DFT results

HSE06 on r2SCAN geometries run on amorphous oxide with a metal composition of In:Ga:Zn = 4:1:1, O atom (bonded to 1 In, 1 Ga and 1 Zn; 3.79 Å from the defect) at an O vacancy holding one H (charge +1; as H on metal; the missing O was bonded to 4 In; nearest metals In at 2.0 Å, In at 2.1 Å, In at 2.2 Å, In at 2.8 Å and In at 3.7 Å) (remark: such values missed their lab check; a learned potential made the glass) finished: ¹⁷O C_Q = 4.72 MHz
HSE06 hybrid DFT run on one F atom replacing one O atom in a-InGaZnO4 cooled at a rate of 3 K ps⁻¹, O site, original bond lengths Ga–O 1.85 Å, Zn–O 1.96 Å, In–O 2.16 and 2.38 Å, E_F at the CBM, referenced to ½F2 and ½O2 (remark: a learned potential made the glass; not checked against measurements; one site in one model) finished: ΔE_f (charge +1) = -0.04 eV
r2SCAN meta-GGA run on monoclinic P21/c Hf0.5Zr0.5O2 with 3.12% cation-site Ca doping and 1.56% of O sites vacant for charge compensation, epitaxially strained to the (001) plane of the polar phase at +2% biaxial strain, in its own lowest-energy orientation, single Zr16Hf15CaO63 SQS (remark: not checked against measurements) finished: shortest lattice parameter of the pseudocubic cell = 5.157 Å, middle pseudocubic lattice parameter = 5.159 Å, longest pseudocubic lattice constant = 5.374 Å
transition-state theory on optB88-vdW//r2SCAN+rVV10 run on amorphous SiO2 with 4.1 OH per nm², reaction O-[C4H12NSi]* + Ta(NMe2)5 → O-Ta(NMe2)4* + [C4H12NSi]NMe2 (Ta(NMe2)5 = pentakis(dimethylamido)tantalum) at a full inhibitor layer of bis(dimethylamino)dimethylsilane (bound by SiMe2(NMe2)2 + H* → SiC4H12N* + C2H7N; 2.1 per nm²), less one molecule per cell,, 1.45 nm² cell, gas at 10 Pa (remark: not checked against measurements; from a constrained structure, not a true saddle; one patch of a glass that a learned potential made; the reference layer relaxed to a lower form; the slab has a lower form; with estimated vibrations) finished: log10 of the site-normalized net reaction rate in s⁻¹ at 150 °C, with competing channels neglected = -10.3, log10 of the site-normalized net reaction rate in s⁻¹ at 250 °C, with competing channels neglected = -8.6, log10 of the site-normalized net reaction rate in s⁻¹ at 350 °C, with competing channels neglected = -7.5
transition-state theory on HSE06-D3(BJ)//r2SCAN+rVV10 run on amorphous Al2O3 with 7.2 OH per 100 Å² of surface, reaction [C5H5N]* + MoO2Cl2 → [C5H5N]·MoO2Cl2 at a full inhibitor layer of pyridine (bound by pyridine → pyridine*; 0.9 per nm²), A = 1.11 nm², P = 10 Pa (remark: not checked against measurements; one patch of a glass that a learned potential made; the slab has a lower form; with estimated vibrations) finished: log10 of the site-normalized net reaction rate in s⁻¹ at 250 °C, with competing channels neglected = -4.7, log10 of the site-normalized net reaction rate in s⁻¹ at 400 °C, with competing channels neglected = -0.3, log10 of the site-normalized net reaction rate in s⁻¹ at 550 °C, with competing channels neglected = 0.1
GGA-PBEsol run on B2 InY (Pm-3m, No. 221) finished: a-axis lattice constant = 3.706 Å [expt.: a = 3.806 Å (CsCl type, 298 K)]
scalar-relativistic r2SCAN run on an isolated pair of neutral Kr and Tc atoms, lowest electronic state found, spin-unrestricted finished: N↑ − N↓ at 2.2 Å separation = 5, N↑ − N↓ at 2.4 Å separation = 5, N↑ − N↓ at 2.6 Å separation = 5, N↑ − N↓ at 2.8 Å separation = 5, N↑ − N↓ at 3 Å separation = 5
scalar-relativistic PBE0 run on single gas-phase pair of neutral N and Cs atoms, most stable electronic state found, E = 0 for the dissociated atoms (remark: not checked against measurements) finished: pair potential V(r) at r = 1.8 Å = 0.630 eV, pair potential V(r) at r = 2 Å = -0.269 eV, pair potential V(r) at r = 2.2 Å = -1.019 eV
B2GP-PLYP-D3(BJ)//ωB97X-D3(BJ) run on NH2⁺ + CoF + 2e⁻ fragmentation channel of gas-phase CoF(NH2) under electron impact (remark: not checked against measurements; a ground state's spin is unsure) finished: 0 K thermochemical limit for the reaction = 14.76 eV
r2SCAN on r2SCAN+rVV10 geometries run on organosilicate glass (SiCOH) with two methyl groups to three Si (modelled as Si27C18O45H54), reaction Si-CH3 + NH3 → Si-NH2 + CH4 of one molecule with one Si-CH3 bond, at one 1.83 Å bond picked for a low transition state, with the attacked Si bonded to 3 O and 1 C, and the leaving C to 3 H and 1 Si at angles of 110°, 110° and 113° to the bond (remark: the same calculation in r2SCAN+rVV10 missed its lab check on reaction energies; the glass is a bond-switching model) finished: final-state energy relative to the free reactant molecule and pristine glass (by-product in the gas phase, negative if exoergic) = -0.76 eV
a collision-limit estimate on PBE0-D3(BJ) run on gas-phase reaction YCl3(py) → YCl3 + pyridine, py: pyridine (remark: not checked against measurements) finished: log10 of the upper limit to the high-pressure-limit rate constant (s⁻¹) at 200 °C = 0.5, log10 of the upper limit to the high-pressure-limit rate constant (s⁻¹) at 300 °C = 3.5, log10 of the upper limit to the high-pressure-limit rate constant (s⁻¹) at 400 °C = 5.6
r2SCAN+rVV10 run on NH2/NH-terminated amorphous Si3N4 (4.3 NH2/nm², 4.3 NH/nm²), reaction [C11H19O2]* + Ru(tmm)(CO)3 → [C11H19O2]Ru(tmm)(CO)2* + CO (Ru(tmm)(CO)3 = tricarbonyl(trimethylenemethane)ruthenium) at a full inhibitor layer of 2,2,6,6-tetramethyl-3,5-heptanedione (enol) (bound by Hthd + NH2* → C11H19O2* + NH3; 1.7 per nm²), 1.16 nm² of surface per supercell (remark: not checked against measurements; an unconfirmed saddle; its edge-sharing tetrahedra may be unusually reactive; one patch of a glass that a learned potential made; the slab has a lower form) finished: transition-state level, with the zero of energy at the separated reactants = 2.06 eV, surface reaction barrier starting from the adsorbed state = 2.58 eV